Simulation summary

* rhombohedral ordered Ga₁.₅Al₀.₅O₃ (R3, No. 146), In_{Al}, 1 in 4: DFT-PBEsol lattice constant a 4.998 Å, lattice constant c 13.46 Å, mean distance from the doped site to its 6 nearest neighbours 2.127 Å, change in volume per atom 2.933 %
* IrCoGeSi (P21), (100) surface, 4.6 Å film: DFT (r2SCAN) ionization energy 4.86 eV
* orthorhombic TaWN₂ (Imm2, No. 44), (100)-oriented surface, 5.8 Å film: PET-OMat-S (machine-learned potential) surface energy 2.12 J/m2
* tetragonal WP (I4₁md, No. 109), S_{P}, 1 in 18: DFT-PBE (remark: doubtful: it includes the strain energy of another functional's geometry) substitution energy 0.99 eV
* BiSbSe₃, isolated sheet: WC ionization energy 5.67 eV
* rhombohedral GeCSi₆ (R3, No. 146), Sb_{Ge}, 1 in 4: DFT (LDA) (remark: doubtful) density of states within about 0.4 eV of the Fermi level 0.211 states/eV per atom
* cubic Zr₄H₇O (P4̄3m, No. 215), Hf_{Zr}, 1 in 8: DFT (r2SCAN) (remark: doubtful) density of states within about 0.4 eV of the Fermi level 0.284 states/eV per atom
* rhombohedral MoAsF (R3m, No. 160): PBE+D3(BJ) lattice constant a 3.031 Å, lattice constant c 18.05 Å, density 6.586 g/cm³, mean distance to the nearest neighbour 2.306 Å, mean spacing of the layers 6.018 Å